Crystal, Symmetry, Case, expt., Functional, Remark, Result
Ba₂Pd₆AlSb, No. 166, "(112̄0)-oriented surface, 6.8 Å thick", -, HISS, "doubtful: the cells may differ in a second way, such as a distortion that only some of them made, so their differences needn't come from the stated change", workfunction 3.91 eV
RuIrNi₂Al₄, No. 166, -, -, MACE-MPA-0 (machine-learned potential), -, formation enthalpy -0.74 eV/atom
ordered PbS₀.₂₅Se₀.₇₅, No. 12, "(010)-oriented surface, 10.7 Å thick", -, LDA, -, electron affinity χ 4.59 eV
Mg₈Pt₂Bi₃, No. 65, "(110)-oriented surface, 15.3 Å thick", -, GGA-PBEsol, -, nearest-neighbor distance averaged over all atoms 2.755 Å; distance between the top and bottom atomic planes of the slab 13.66 Å; minimum interatomic distance 2.588 Å
Mg8Bi, I4/mmm, "(100) surface, 4.9 Å film", -, SevenNet-0 (machine-learned potential), -, surface energy per unit area 0.59 J/m2
SrLa₃Ti₄O₁₂, No. 25, "neutral point defect Sr_La (site 3 of 3), 40-atom supercell, referenced to the pure elements", -, HSE, doubtful: it includes the strain energy of another functional's geometry, ΔEf -0.23 eV
LuScB₂O₆, No. 148, "neutral point defect V_Lu, 40-atom simulation cell", -, r²SCAN, -, mean radial displacement of the defect's first coordination shell (positive outward) 0.134 Å; largest host-atom relaxation distance 0.138 Å
UIr₃B₂, No. 191, "point defect Fe_Ir, 1 out of 18", -, r²SCAN, doubtful: it includes the strain energy of another functional's geometry, ΔE_sub 0.84 eV
LaZnAsN, No. 186, -, -, HSE, -, DOS near EF (about ±0.4 eV) 0.659 states/eV per atom
Hf2CrN3, I4/mmm, "(001) surface, 6.6 Å film", -, r2SCAN+rVV10, -, total magnetic moment per atom 0.52 Bohr magnetons per atom
Ge₂SnClF₇, No. 8, -, -, vdW-DF-cx, -, electron effective mass 1.17 mₑ
Au5Sn, R32, "Re substituting for Sn, 1 in 4", -, AM05, -, DOS near EF (about ±0.4 eV) 0.434 states/eV per atom
LaCoN3, C2/m, "Fe substituting for Co, 25% Fe", -, PBEsol+SOC, -, net spin magnetic moment per cell 0.999 μ_B; maximum local spin moment 0.959 μ_B; maximum absolute local orbital moment 0.065 μ_B
AgI, P63mc, "neutral I vacancy (site 2 of 2), 32-atom cell", -, r2SCAN+D3(BJ), "doubtful: the moment doesn't fit the electron count, so bands are partly filled on this k-mesh", net spin magnetic moment per cell 0.778 μ_B; maximum local spin moment 0.083 μ_B
ordered Hf₀.₇₅Zr₀.₂₅S₁.₅Se₀.₅, No. 156, "neutral point defect V_S (site 5 of 6), 36-atom supercell, referenced to the pure elements", -, r2SCAN+rVV10, doubtful: it includes the strain energy of another functional's geometry, ΔEf 4.67 eV
Ru₄Pt₃, No. 139, -, -, GGA-PBEsol, -, DOS near EF (about ±0.2 eV) 0.838 states/eV per atom; polycrystalline shear modulus in the Voigt-Reuss-Hill approximation 168.6 GPa; polycrystalline Young's modulus (Hill) 429.2 GPa; elastic stiffness c11 623.3 GPa; elastic stiffness c12 113.9 GPa; elastic stiffness c13 216.7 GPa
tungsten digermanide, No. 139, "point defect Ni_Ge, dopant: Ni, 5.56%", -, r²SCAN, -, length of lattice vector a 3.304 Å; c lattice constant 8.208 Å; average bond length at the dopant site (10 nearest neighbors) 2.661 Å; relative variation of the volume per atom -0.789 %
Nb6VPt, I4/mmm, -, -, r²SCAN, -, DOS near EF (about ±0.2 eV) 0.823 states/eV per atom
TiPtS2Se2, Pm, "Te substituting for Se (next to 1 Pt and 2 Ti), 1 in 8", -, HSE, -, calculated maximum bandgap in the neighbourhood of the Fermi energy 0.840 eV; calculated HOMO-LUMO energy gap ΔEHL 0.840 eV
CaLa2Ni2, Cmmm, "(110) surface, 12.1 Å film", -, r²SCAN, -, DOS near EF (about ±0.2 eV) 1.009 states/eV per atom
magnesium metasilicate post-perovskite, -, "point defect Ag_Mg, 1 out of 12", "undoped MgSiO3 (enstatite, Pbca): band gap 8.8 eV (300 K, normal-incidence specular reflectance)", HISS, -, calculated maximum bandgap in the neighbourhood of the Fermi energy 4.782 eV; calculated HOMO-LUMO energy gap ΔEHL 2.925 eV; net spin magnetic moment per cell 1 μ_B; maximum local spin moment 0.574 μ_B
HfO2, -, "(100) film, about 7 Å thick", -, HSEsol, -, ionization potential (IP) 6.95 eV
ordered Mg₀.₂Hg₀.₄Zn₀.₄Te, No. 160, "(112̄0)-oriented surface, 8.9 Å thick", -, PET-OMAD-S (machine-learned potential), -, surface energy per unit area 0.22 J/m2
Ta₅Pt, No. 65, "(010)-oriented surface, 6.7 Å thick", -, HSE, doubtful: it includes the strain energy of another functional's geometry, surface energy per unit area 3.23 J/m2